Simulation summary

## kesterite-type CZTSe, Re replacing Sn, substituted fraction x = 1/5
AK13 results
net spin moment of the cell: 1 μB
largest spin moment on one atom: 0.808 μB

## Ba2AuIn4Ge3 (space group C222), substitutional antimony on the germanium site (SbGe) (4-fold site), 1 out of 9
PET-OMAD-S (machine-learned potential) results
substitution energy: -0.03 eV